{"compound": "Ti2CoCuSn2", "space_group": "P-4m2", "system": "temperature: 300", "method": "Boltzmann equation in r²SCAN", "Tr(κ_L)/3 (r2SCAN, T = 300 K) [W/m-K]": 12.0, "300 K lattice thermal conductivity (LTC) in the lowest-κ direction from r2SCAN Boltzmann transport calculations [W/m-K]": 10.21, "κ_ph anisotropy ratio (max/min, 300 K, r2SCAN-BTE)": 1.27, "mean phonon Γ/ω at room temperature (r2SCAN BTE) [%]": 0.64, "fraction of the phonon thermal conductivity carried by interband tunneling at room temperature (r2SCAN BTE) [%]": 0.95}